r2SCAN with semicore states run on amorphous Ga-Zn-O with Ga:Zn = 5:1, Ga atom (bonded to 4 O at 1.81 to 1.93 Å), quenched sample no. 4, free of defects (remark: such values missed their lab check; a learned potential made the glass) finished: quadrupole coupling C_Q of ⁷¹Ga = 21.6 MHz
hybrid DFT (HSE06) run on wurtzite gallium nitride (P63mc), mercury on the gallium site (Hg_{Ga}), charge +1, spin 1, about Cs symmetry, nucleus: Ga with 4 N at 1.93 to 1.94 Å, 1.94 Å from the atom with the most spin, mean of 2 alike (remark: the isotropic part lacks core polarization) finished: isotropic ⁶⁹Ga hyperfine coupling a = -45.1 MHz, axial ⁶⁹Ga hyperfine coupling b (A∥ = a + 2b) = 0.69 MHz
HISS run on dangling bond on a Ga atom back-bonded to two As and one O, near the interface between Al2O3 and In0.5Ga0.5As(001) terminated by cations, 0.5 Å into the In0.5Ga0.5As from interface 2, the lower cation-terminated (001) face of In0.5Ga0.5As against Al2O3, total charge 0, reaction: Ga-H + NH3 → Ga-NH2 + H2 (remark: one path at one site in one model; not checked against measurements) finished: forward barrier = 1.65 eV, reverse barrier = 1.30 eV, reaction energy (final less initial state) = 0.35 eV
r2SCAN on HSE06 geometries run on 4H-SiC (P63mc), C on Si's site next to F on C's site, 4H polytype, charge 0, spin 1/2, on the hexagonal site of Si and the quasi-cubic site of C, about Cs symmetry, nucleus: C with 1 C at 1.57 Å and 3 Si at 1.91 to 2.00 Å, 1.57 Å from the atom with the most spin finished: net spin on the atom (in its Voronoi cell) = -0.006 electrons